[ωB97M-V/SMD//B3LYP-D4 with no outer waters] [MgF(H₂O)₅]+ in aqueous media, singlet with an octahedral ligand arrangement: q_IAO(Mg) = 1.67 e, IAO partial charge on coordinated F = -0.92 e, mean q_IAO per H₂O ligand = 0.05 e, max q_IAO(H) = 0.433 e